First-principles data

HSE06 predicts that As2 Li4 Sr1 (R-3m, #166) has a calculated bandgap energy of 1.48 eV.
LDA gives 2H-WTe2 (remark: without LO-TO splitting) a highest phonon wavenumber at q = 0 (without LO–TO splitting) of 248 cm-1.